Calculations on Ag3 Au2 In2 Pd3 (Pm, #6) (42% unlike-species pairs, Pm ordering) with PET-OMAD-S (machine-learned potential) yield a total energy with respect to the Pm configuration with 67% unlike-atom pairs of -36.94 meV/atom.

With MACE-MPA-0 (machine-learned potential), we obtain for Ge2 S2 Se1 Sn2 Te1 (Pm, #6) (22% unlike-species pairs, Pm ordering) a total energy with respect to the Pm configuration with 67% unlike-atom pairs of -4.189 meV/atom.